Calculated properties

Formula; Space group; Case; Method; Remark; Specific surface energy [J m⁻²]
Cd3Zn3TeS2Se3; P31m; (10-10) surface, 18.9 Å film; Stillinger-Weber (force field); -; 0.86
Zr2N; P42/mnm; (001) surface, 4.9 Å film; PBEsol; -; 2.38
Ti3NbN4; I4/mmm; (100) surface, 6.4 Å film; optB88-vdW; doubtful: it includes the strain energy of another functional's geometry; 1.63
Fe2SiP; Pmc21; (010) surface, 11.8 Å film; PET-MAD-S 1.6 (machine-learned potential); -; 3.62
Na4SnS4(001); P-42_1c; film 6.9 angstroms in thickness; LDA; doubtful: it includes the strain energy of another functional's geometry; 0.46
YSc2AlN4(11-20); R3m; film 6.3 angstroms in thickness; LDA; -; 2.41
ScCu3In2O6(010); C2/m; film 4.9 angstroms in thickness; PBE+U; doubtful: it includes the strain energy of another functional's geometry; 0.99
HgZnSe2; R3m; (11-20) surface, 6.3 Å film; PBE; -; 0.20
FeNiZnSn; P4mm; (110) surface, 8.6 Å film; PBE; -; 0.59
GaAlPSb; R3m; (11-20) surface, 8.3 Å film; LDA; doubtful: it includes the strain energy of another functional's geometry; 0.69
CdHg2Zn3Se6; Cm; (010) surface, 6.3 Å film; MACE-MPA-0 (machine-learned potential); -; 0.20
HfSiC2(11-20); P3m1; film 5.0 angstroms in thickness; SevenNet-0 (machine-learned potential); -; 2.14
ZrAlC2(110); P4/mmm; film 11.4 angstroms in thickness; PBE; doubtful: it includes the strain energy of another functional's geometry; 1.06
CuPt-ordered GaAlAs2(11-20); R3m; film 16.0 angstroms in thickness; optB88-vdW; doubtful: it includes the strain energy of another functional's geometry; 0.84
TiGeO4; Cmmm; (010) surface, 9.6 Å film; r2SCAN; -; 1.30
InGa2Al2P5(100); Imm2; film 3.9 angstroms in thickness; LDA; -; 0.81
In3AsSb2(10-10); P-3m1; film 10.6 angstroms in thickness; MACE-MPA-0 (machine-learned potential); -; 0.40
ScV2N2Br(11-20); P-6m2; film 7.8 angstroms in thickness; PBE; -; 0.58
ZrGeO4(100); I-4m2; film 7.7 angstroms in thickness; PBEsol; doubtful: it includes the strain energy of another functional's geometry; 0.88
CsCl-type LaZn; Pm-3m; (110) surface, 8.0 Å film; PBE; -; 0.76
GaAl2Sb3(010); Imm2; film 6.6 angstroms in thickness; MACE-MPA-0 (machine-learned potential); -; 0.50
ZnSnCTe; R3m; (11-20) surface, 3.8 Å film; PET-MAD-S 1.6 (machine-learned potential); -; 0.45
Ni2H(11-20); R-3m; film 3.8 angstroms in thickness; MACE-MPA-0 (machine-learned potential); -; 2.25
maslovite (PtBiTe); -; (001) surface plane, film 13.5 angstroms in thickness; PET-MAD-S 1.6 (machine-learned potential); -; 0.44